Calculated properties

* tetragonal Al$_2$B$_8$Ba$_4$Br$_3$NaO$_{18}$ [P4$_2$nm]: r²SCAN ΔE$_f$ -2.9 eV/atom
* rhombohedral AlZn$_3$Zr$_2$ [R$\bar{3}$m], (0001)-oriented surface: r²SCAN (remark: on the Zr side of (0001), N next to Zr, H to Al and Zr) adsorption energy ΔE$_{ads}$ of NH$_3$ dissociated into neighboring fragments, calculated with r2SCAN -1.38 eV
* monoclinic AgSb$_3$Sn$_2$ [Cc], F$_{\mathrm{i}}$: r²SCAN binding energy (BE) of one additional F atom 2.93 eV, lattice volume expansion due to a single fluorine interstitial -1.9 Å³, total magnetic moment of the cell with one extra F atom relative to the pristine cell 0.00 μB
* trigonal Ca$_7$CdMg$_4$O$_{12}$ [P3m1]: PBE0 magnetic moment per atom 0.0 Bohr magnetons per atom
* tetragonal Si$_2$Y$_3$ [P4/mbm], (001)-oriented surface: r²SCAN (remark: on the Y side of (001), next to Y) dissociation barrier of adsorbed N$_2$ (r2SCAN) 1.48 eV
* orthorhombic NaTaO3 [Pnma]: r²SCAN for the defects, against the other code's G0W0 band edges depth of the n-type pinning level below the G₀W₀ quasiparticle CBM -0.49 eV
* LaMg6Ge2 [P-3m1], (01-13) surface: r²SCAN surface formation energy 0.6 J m-2
* hexagonal Ge$_2$Ta [P6$_2$22], (11$\bar{2}$1)-oriented surface: RPBE RPBE adsorption energy of H -0.23 eV, RPBE-calculated adsorption energy E$_{ads}$ for NH$_2$ -0.82 eV, ΔE(*H) − ΔE(*NH$_2$) (GGA-RPBE) 0.60 eV